{"compound": "adsorbed H2 on Rh(111) with preadsorbed F at 11.9 atoms/nm²", "system": "1.01 nm² cell", "method": "RPBE//rev-vdW-DF2", "remark": "the same calculation in rev-vdW-DF2 missed its lab check on clean surfaces; it may split as it lands", "change in adsorption energy relative to the clean surface (positive = weaker binding) [eV]": 0.27}